Computed values

vdW-DF3-opt2 run on PdNi3In6 (P3m1), neutral In vacancy (site 4 of 6), 30-atom cell finished: mean density of states in a window of roughly ±0.4 eV centred on EF = 0.407 states/eV per atom
DFT (LDA) run on MoReS2Te2 (P3m1), Bi on the Re site (site 1 of 2), on 1 of 6 sublattice sites finished: mean density of states in a window of roughly ±0.4 eV centred on EF = 0.421 states/eV per atom
mBEEF run on Ta2Nb4As3P3 (Imm2), neutral vacant Ta site (next to 2 As and 4 P), 48-atom simulation cell finished: mean density of states in a window of roughly ±0.4 eV centred on EF = 0.368 states/eV per atom
DFT (r2SCAN) run on Cr3Si-type Mo3Si, Sn on the Si site, on 1 of 8 sublattice sites finished: mean density of states in a window of roughly ±0.4 eV centred on EF = 0.472 states/eV per atom
optB88-vdW run on In4Ag7AuBi2Sb2 (Cm) finished: mean density of states in a window of roughly ±0.4 eV centred on EF = 0.383 states/eV per atom
r2SCAN+D3(BJ) run on Y2TiInN (P4/mmm) finished: mean density of states in a window of roughly ±0.4 eV centred on EF = 0.408 states/eV per atom, spin polarization near the Fermi level = 11.57 %, maximum local spin moment = 0.940 μ_B
r2SCAN+rVV10 run on Hf2MoRu (P4/mmm), Au on the Ru site, on 1 of 8 sublattice sites finished: mean density of states in a window of roughly ±0.4 eV centred on EF = 0.806 states/eV per atom
r2SCAN+rVV10 run on TaNb2MoSe8 (Pmm2), neutral vacant Se site (site 3 of 4), 24-atom simulation cell finished: mean density of states in a window of roughly ±0.4 eV centred on EF = 0.427 states/eV per atom
BEEF-vdW run on Y3Ru2Al9 (Immm) finished: mean density of states in a window of roughly ±0.4 eV centred on EF = 0.418 states/eV per atom
DFT-PBEsol run on MgTiTa (P4/nmm) finished: mean density of states in a window of roughly ±0.4 eV centred on EF = 0.994 states/eV per atom
AM05 run on Hf2NbWC4 (P-1) finished: mean density of states in a window of roughly ±0.4 eV centred on EF = 0.316 states/eV per atom
hybrid DFT (HSE06) run on La4GePTe2 (P2/m), neutral Te antisite on the Ge site, 32-atom simulation cell finished: mean density of states in a window of roughly ±0.4 eV centred on EF = 0.319 states/eV per atom
DFT-PBEsol run on TiV5Sb2 (P-4m2), neutral vanadium antisite on the Ti site, 32-atom simulation cell finished: mean density of states in a window of roughly ±0.4 eV centred on EF = 1.069 states/eV per atom
DFT-PBEsol run on Nb3W4 (R3), neutral W antisite on the Nb site, 35-atom simulation cell finished: mean density of states in a window of roughly ±0.4 eV centred on EF = 0.536 states/eV per atom
BLYP run on IrRh2Ni2Al5 (R3m), Si substituting for Al (next to 1 Ir, 1 Ni and 6 Rh), 20% Si finished: mean density of states in a window of roughly ±0.4 eV centred on EF = 0.352 states/eV per atom
mBEEF run on La2Ir2O7 (Fd-3m), P substituting for O (next to 4 La), 1 in 28 finished: mean density of states in a window of roughly ±0.4 eV centred on EF = 0.358 states/eV per atom
DFT-PBEsol run on SrRuIrO6 (P312), neutral H interstitial, 27-atom cell (remark: doubtful: the moment doesn't fit the electron count, so bands are partly filled on this k-mesh) finished: mean density of states in a window of roughly ±0.4 eV centred on EF = 0.584 states/eV per atom, spin polarization near the Fermi level = 7.77 %, total spin magnetic moment of the cell = 3.042 μ_B, maximum local spin moment = 0.696 μ_B
hybrid DFT (HSE06) run on IrSn (P-3m1), Na on the Sn site, on 1 of 18 sublattice sites finished: mean density of states in a window of roughly ±0.4 eV centred on EF = 0.291 states/eV per atom
DFT (r2SCAN) run on Ni5Si (Pmmn), neutral B interstitial, 24-atom cell finished: mean density of states in a window of roughly ±0.4 eV centred on EF = 0.860 states/eV per atom, spin polarization near the Fermi level = -21.55 %, maximum local spin moment = 0.326 μ_B
r2SCAN+SOC run on HfZr7N8 (C2/m), Se substituting for N (site 4 of 4), 1 in 24 finished: mean density of states in a window of roughly ±0.4 eV centred on EF = 0.331 states/eV per atom
r2SCAN+SOC run on BaAu2SnSb (I-4m2) finished: mean density of states in a window of roughly ±0.4 eV centred on EF = 0.382 states/eV per atom
hybrid DFT (HSE06) run on CaLaAgSi3 (Fmmm), As on the Si site (site 1 of 2), on 1 of 12 sublattice sites finished: mean density of states in a window of roughly ±0.4 eV centred on EF = 0.313 states/eV per atom
DFT-PBEsol run on MoSn2O6 (P42/mnm), S on the O site (site 1 of 2), on 1 of 24 sublattice sites (remark: doubtful: the moment doesn't fit the electron count, so bands are partly filled on this k-mesh) finished: mean density of states in a window of roughly ±0.4 eV centred on EF = 0.340 states/eV per atom, spin polarization near the Fermi level = 22.96 %, total spin magnetic moment of the cell = 4.785 μ_B, maximum local spin moment = 0.753 μ_B
MS0 run on Zr3TiSeTe7 (P3m1) (remark: doubtful: the k-mesh, or the interpolation on it, may be too coarse) finished: mean density of states in a window of roughly ±0.4 eV centred on EF = 0.351 states/eV per atom
r2SCAN+D3(BJ) run on ZrMo3S5Te3 (P3m1), As substituting for S (site 4 of 5), 1 in 20 finished: mean density of states in a window of roughly ±0.4 eV centred on EF = 0.220 states/eV per atom, spin polarization near the Fermi level = 20.13 %, maximum local spin moment = 0.296 μ_B
DFT-PBEsol run on Fe3Co3Ni (P1), Cu on the Co site (next to 4 Co, 6 Fe and 4 Ni), on 1 of 12 sublattice sites finished: mean density of states in a window of roughly ±0.4 eV centred on EF = 0.972 states/eV per atom, spin polarization near the Fermi level = -53.35 %, total spin magnetic moment of the cell = 52.15 μ_B, maximum local spin moment = 2.622 μ_B
hybrid DFT (HSE06) run on PtAgBi6 (R-3), neutral vacant Ag site, 32-atom simulation cell finished: mean density of states in a window of roughly ±0.4 eV centred on EF = 0.444 states/eV per atom
DFT-PBEsol run on LaFeCoB2 (I-4m2), neutral La-on-Fe antisite, 25-atom cell (remark: doubtful: the average over energy may be far from the value at the Fermi level itself, and can even change the other way) finished: mean density of states in a window of roughly ±0.4 eV centred on EF = 0.558 states/eV per atom
DFT-PBEsol run on La2PdCuGe2 (P-6m2), neutral vacant Cu site, 24-atom simulation cell finished: mean density of states in a window of roughly ±0.4 eV centred on EF = 0.685 states/eV per atom
DFT-PBEsol run on MnAsS4, 2D sheet finished: mean density of states in a window of roughly ±0.4 eV centred on EF = 0.284 states/eV per atom, spin polarization near the Fermi level = -49.56 %, maximum local spin moment = 2.219 μ_B
hybrid DFT (HSE06) run on Pd2Ge3 (Pnma) finished: mean density of states in a window of roughly ±0.4 eV centred on EF = 0.181 states/eV per atom
DFT-PBEsol run on La12AlSn3 (P4/mmm), neutral Sn interstitial, 32-atom cell finished: mean density of states in a window of roughly ±0.4 eV centred on EF = 1.094 states/eV per atom